Simulation summary

[r²SCAN] Al6 Cu2 Ru1 (P-3m1, No. 164): unit-cell edge length a = 4.038 Å, c = 10.24 Å
[PBE] Ge1 Pb1 Rh6 (P-6m2, No. 187): unit-cell edge length a = 5.632 Å, c = 4.454 Å